Relaxed structures from a DFT study of these cases:
- bis(2,4-dimethylpentadienyl)ruthenium adsorbed on amorphous Si3N4 with 4.3 NH2 and 4.3 NH per nm²
- the reaction N-H* + Ru(dmpd)2 → N-Ru(dmpd)* + Hdmpd (Ru(dmpd)2 = bis(2,4-dimethylpentadienyl)ruthenium) on amorphous Si3N4 with 4.3 NH2 and 4.3 NH per nm²

They can include metastable forms and reference structures, such as a clean host or a free molecule. Learned potentials proposed many of the starting structures, and made any amorphous part.

A slab (C7H38N46RuSi31), relaxed in r2SCAN+rVV10 with the first 39 atoms held:
123
Lattice="10.7284 0 0 0.5929 10.8538 0 0 0 32.5" pbc="T T F"
H 2.188 4.547 6
H 5.754 2.33 6.18
H 10.494 4.26 6.169
H 3.997 7.335 6.398
H 6.981 8.052 6.418
H 3.483 2.948 6.589
H 6.258 10.457 6.727
H 5.228 4.858 6.786
Si 1.007 4.578 6.898
H 1.956 8.568 7.009
H 10.335 1.802 7.178
N 3.734 6.919 7.282
Si 5.192 1.868 7.478
N 3.711 2.662 7.536
N 8.811 6.255 7.483
H 2.967 10.382 7.474
N 5.474 0.144 7.553
H 8.732 0.884 7.606
H 11.187 8.916 7.608
N 0.959 6.191 7.706
Si 7.428 7.49 7.714
N 8.138 0.096 7.828
Si 4.791 5.75 7.882
Si 2.231 7.385 7.867
N 10.335 8.554 8.019
N 1.193 3.546 8.276
Si 10.277 6.88 8.401
N 3.258 10.443 8.433
Si 10.619 2.415 8.501
N 6.178 6.616 8.522
Si 6.696 0.455 8.708
N 6.376 2.136 8.84
Si 2.89 3.427 8.774
Si 9.291 9.658 8.783
Si 8.696 4.95 8.914
N 7.897 8.588 8.904
N 9.094 3.269 8.985
N 3.942 4.813 9.137
N 2.371 7.853 9.543
Si 2.255 0.799 9.611
N 0.535 1.141 9.565
Si 3.465 9.266 9.646
Si 7.491 3.032 9.841
N 9.797 5.968 9.786
N 7.274 4.749 9.896
N 3.077 2.262 9.994
N 4.971 8.662 10.015
Si 6.623 8.934 10.002
Si 6.403 6.201 10.218
N 7.102 10.534 10.338
N 9.651 10.517 10.302
Si 3.91 5.079 10.821
N 3.392 10.57 10.816
Si 10.527 0.257 10.899
Si 2.001 7.077 11.117
N 4.989 6.269 11.219
N 6.909 7.651 11.15
N 2.297 5.345 11.275
Si 10.048 5.75 11.448
N 7.768 2.45 11.456
Si 8.435 10.301 11.487
Si 3.638 2.439 11.623
N 4.631 3.776 11.606
Si 4.803 7.939 11.638
N 0.957 9.667 11.617
N 10.522 4.107 11.811
N 0.409 7.046 11.756
N 4.711 1.243 12.24
N 3.089 8.021 12.153
N 10.447 1.346 12.271
Si 9.416 2.779 12.266
N 8.948 8.817 12.304
Si 4.302 10.711 12.294
Si 1.454 4.261 12.39
Si 10.623 8.553 12.407
Si 6.427 1.746 12.531
H 5.045 4.044 12.492
N 8.732 6.038 12.496
N 2.204 2.687 12.572
Si 7.864 7.491 12.578
N 5.243 9.298 12.749
H 6.208 9.627 12.7
N 7.29 0.3 12.859
Si 2.122 9.345 12.865
H 8.509 5.28 13.134
Si 1.231 1.409 13.225
N 2.882 10.832 13.327
H 8.038 10.747 13.769
N 6.221 2.78 13.872
N 8.971 3.25 13.876
N 1.589 4.99 13.938
N 0.822 8.793 13.876
H 1.381 5.975 14.013
N 6.936 7.44 13.998
H 6.842 3.544 14.085
H 8.463 2.558 14.414
H 5.348 2.806 14.371
H 9.812 3.471 14.4
H 0.888 8.141 14.643
H 1.264 4.48 14.745
H 7.456 6.903 14.689
N 0.731 1.914 14.8
Ru 5.532 8.471 14.94
H 4.423 1.067 15.044
H 10.731 1.35 15.219
H 1.485 2.009 15.467
H 3.495 5.935 15.668
H 6.994 10.644 15.733
H 2.868 0.706 15.785
C 3.941 0.682 15.944
H 2.315 7.22 15.929
C 6.412 9.845 16.199
C 4.998 10.143 16.241
C 3.211 6.75 16.337
H 2.993 9.42 16.295
C 4.031 9.133 16.442
H 5.837 6.229 16.499
C 4.328 7.737 16.5
C 5.687 7.297 16.66
H 4.209 1.343 16.775
H 6.935 9.411 17.045
H 2.954 6.311 17.307
H 6.306 7.693 17.461
